First-principles data

According to DFT (r2SCAN), the tantalum-lanthanum pair (Ta$_{Hf}$–La$_{Hf}$) in HZO (space group No. 7) (polar o-phase, (001) planes stacked Hf/Zr/Hf/Zr, q = -2) (remark: such values missed their lab check, which had only other elements; the ground state's spin is unsure) has an initial-state shift in Zr 3d core-electron binding energy (ΔCEBE) from its perfect-crystal value, for a single atom 2.9 Å from the defect center of -0.90 eV, an initial-state shift in Zr 3d core-electron binding energy (ΔCEBE) from its perfect-crystal value, for a single atom 3.2 Å from the defect center of -0.15 eV and an initial-state shift in Zr 3d core-electron binding energy (ΔCEBE) from its perfect-crystal value, for a single atom 4.7 Å from the defect center of -0.45 eV. At the LAK on r2SCAN geometries level, an O atom (bonded to 3 In and 1 Ga; 2.89 Å from the defect) at an O vacancy (charge 0; the missing O was bonded to 2 In and 1 Ga; nearest metals Ga at 1.6 Å, In at 1.9 Å, In at 2.6 Å, Ga at 3.1 Å and In at 3.6 Å) in amorphous In-Ga-O with In:Ga = 2:1 (remark: such values missed their lab check; a learned potential made the glass) shows an electric quadrupole coupling constant C_Q of the O-17 nucleus of -2.87 MHz. According to PBE0-D3(BJ)/SMD//B3LYP-D4, the aqueous-phase Si-Si bond-breaking reaction of HF with SiF$_3$-Si(SiH$_3$)(GeH$_3$)$_2$ (a model compound for SiGe) (3 additional explicit H₂O, etchant at 1 mol L⁻¹, associative reaction path) (remark: this method missed its lab check; the change with temperature is unreliable; B3LYP-D4 and ωB97M-V disagree, so the saddle may be misplaced; a lower path may exist) has a common logarithm of the transition-state theory (TST) rate per bond per second in 1 molar etchant at 80 °C of -1.3. At the harmonic transition-state theory on RPBE//rev-vdW-DF2 level, the reaction Ni(CH2CHCH2)(Cp)* → Ni(CH2CHCH)(Cp)* + H* on Si-terminated NiSi2(111) precovered with 5.2 CH2CHCH2 per nm² (slab area 1.15 × 10⁻¹⁴ cm² per cell) (remark: the layer has a lower arrangement that the search missed; the surface itself rearranges; counts from the reactant's rearranged layer; the top may be too high, as its layer is in a higher form than the reactant's; the search may have missed a lower arrangement of the layer; may be too fast, as any rise to the separated fragments isn't counted) shows a log10 of the reactive sticking coefficient at 300 °C, neglecting site blocking by the layer of -33.3. According to r2SCAN+rVV10, Hf$_{0.5}$Zr$_{0.5}$O$_2$ in the polar orthorhombic Pca2_1 structure with S substituted on 1.56% of the anion sites (cell relaxed to zero stress, single Hf$_{16}$Zr$_{16}$O$_{63}$S SQS, all units switched together via the tetragonal structure) has a V‡ per cation site of 34.02 Å3 and a theoretical E$_g$ (at the transition state) of 3.91 eV. According to r2SCAN-D4//ωB97X-D3(BJ), the gas-phase abstraction Ni(tmeda)Cl2 + F → Ni(CH3N(CH2)CH2CH2N(CH3)CH3)Cl2 + HF (tmeda: tetramethylethylenediamine) (remark: the same calculation in ωB97M-V missed its lab check on transition metals' reaction enthalpies; spin-contaminated) has an enthalpy change of the reaction at 298 K of -247.6 kJ mol⁻¹. At the HISS level, the hydrogen-vacancy pair (H$_{i}$–Va$_{C}$) in 4H-silicon carbide (C(h) site, total magnetization 1 μ_B (q = +2) and 0 μ_B (q = +1), metastable structure at q = +1) (remark: one charge is never the lowest (negative U); such values missed their lab check) shows a vertical optical emission energy, conduction band to defect, charge +2 before capture of 1.82 eV, a vertical photoionisation energy for electron release from charge state +1 of 3.32 eV, a classical (Franck-Condon) emission energy for radiative hole capture at charge +1 of 0.36 eV and a vertical valence-band-to-defect transition energy, initial charge +2 of 1.86 eV. At the TASK on r2SCAN+rVV10 geometries level, a wurtzite Al$_{0.86}$Sc$_{0.14}$N(0001) capacitor with Mo-terminated MoN(0001) electrodes under short-circuit boundary conditions (8-cation-layer monodomain film, minority cations ordered in zigzag chains, sharp interfaces, NiAs-structure MoN electrodes strained to the film lattice) (remark: the same calculation in r2SCAN+rVV10 missed its lab check; includes any change in the interface's bonding) shows a Δφ$_{Bn}$ on switching P from pointing toward the electrode to pointing away from it of -0.63 eV. At the transition-state theory on r2SCAN+rVV10 level, the etch step (*N)2(*NH)Si(SH) + HF(g) → (*N)2(*NH)SiF + H2S(g) (HF replacing SH) on β-Si$_3$N$_4$(0001) (NH$_2$: 6.0 nm⁻², NH: 6.0 nm⁻²) (simulation box with 1.50 nm² in-plane area) (remark: this method missed its lab check on barriers) shows a log₁₀ of the surface reaction rate constant k (s⁻¹) from the adsorbed state at 25 °C of -22.2, a log₁₀ of the surface reaction rate constant k (s⁻¹) from the adsorbed state at 250 °C of -7.3 and a log₁₀ of the surface reaction rate constant k (s⁻¹) from the adsorbed state at 600 °C of 0.7. According to HISS, a trivalent germanium center back-bonded to three silicon atoms near the SiO$_2$/Si$_{0.75}$Ge$_{0.25}$(001) interface (relaxed Si$_{0.75}$Ge$_{0.25}$) (0.5 Å into the Si0.75Ge0.25 from interface 2, total charge 0, reaction: Ge• + HCl → Ge-Cl + H) (remark: one path at one site in one model; not checked against measurements) has a reaction energy for infinitely separated reactants and products of 1.29 eV. According to LAK on r2SCAN geometries, an O atom (bonded to 3 In and 1 Ga; 3.59 Å from the defect) at an O vacancy (charge +2; the missing O was bonded to 4 In; nearest metals In at 2.1 Å, In at 2.2 Å, In at 2.5 Å, In at 2.7 Å and In at 3.0 Å) in amorphous In-Ga-Zn oxide (In:Ga:Zn = 10:1:1) (remark: such values missed their lab check; a learned potential made the glass; includes a lasting rearrangement of the glass) has an electric quadrupole coupling constant C_Q of the O-17 nucleus of 3.13 MHz. At the DFT (r2SCAN) level, iridium replacing ruthenium (Ir$_{Ru}$) in ruthenium monosilicide (space group No. 221) shows a q$_{Bader}$(Ir) of -1.32 e, a μ(Ir) of 0 μB, a V$_{rel}$ of 1.7 Å3, a shortest iridium-silicon distance of 2.56 Å and a shortest iridium-ruthenium distance of 2.90 Å. According to PBEsol on HSE06 geometries, the magnesium-cadmium pair (Mg$_{Ga}$–Cd$_{Ga}$) in gallium phosphide (charge -1, spin 1/2, about Cs symmetry, nucleus: P with 3 Ga at 2.33 to 2.35 Å and 1 Cd at 2.52 Å, 3.92 Å from the atom with the most spin) has an atomic spin population (Voronoi partitioning) of 0.109 electrons. According to rev-vdW-DF2, the band of the rock of CH3 bonded to Si (the highest in wavenumber of 3 such; 3 modes per cell) at the reacting site after the step SiMe3Cl → SiMe3* + Cl* on clean ($\bar{1}$11) facet of m-HfO$_2$ (computational cell 1.3 nm² in area) (remark: not checked against measurements; the product may have lower forms) has an out-of-plane IR intensity per cell of 78 km/mol. At the hybrid DFT (HSE06) level, the oxygen-beryllium pair (O$_{C}$–Be$_{C}$) in carbon (space group No. 227) (charge -1, spin 1/2, about Cs symmetry, nucleus: C with 4 C at 1.48 to 1.55 Å, 1.48 Å from the atom with the most spin, mean of 2 alike) shows an isotropic HFCC for ¹³C of -28.6 MHz, a dipolar part of the ¹³C hyperfine interaction, (A∥ − A$_{iso}$)/2 of 1.04 MHz, an atomic spin population (Voronoi partitioning) of -0.004 electrons, a net s-electron spin within the atom's projector augmented-wave sphere of -0.005 electrons and a spin-up minus spin-down p occupation in the atom's PAW sphere of -0.018 electrons. At the CCSD(T)//ωB97X-D3(BJ) level, the gas-phase dissociative electron attachment e⁻ + Mg(OH)(OtBu) → Mg(OH)⁻ + OtBu (remark: not checked against measurements) shows a thermochemical onset at 0 K of 3.13 eV.